DFT results

Formula, Symmetry, System, Theory, Remark, Mn–host binding energy for a single guest atom [eV]
Mo2GaC MAX phase, "P6_3/mmc, #194", interstitial Mn atom, r2SCAN, with the framework broken, -1.38